Simulation summary

isolated Zr(ads) at step B (triangular microfacet) of Hf(0001) by DFT-PBEsol → distance to the nearest Hf atom (at the step's foot) 2.75 Å, magnitude of its Hirshfeld spin moment (at the step's foot) 0.00 μB